Within DD-PBE0, C$_5$H$_7$N$_{11}$O$_6$ (P$\bar{1}$) (at 0.5 GPa) is found to have a calculated electronic band gap of 4.34 eV.